DFT results

At the HSE level, zinc at a substitutional site complexed with nickel at an interstitial site in diamond cubic Si in Fd-3m, no. 227 (charge -1, spin 1/2, about Cs symmetry, nucleus: Si with 4 Si at 2.36 Å, 5.88 Å from the atom with the most spin, mean of 2 alike) (remark: the isotropic part lacks core polarization) shows a weakest principal silicon-29 hyperfine coupling of -14.7 MHz, an intermediate-magnitude principal value of the ²⁹Si hyperfine tensor of -15.3 MHz and a largest-magnitude principal value of the ²⁹Si hyperfine tensor of -21.4 MHz.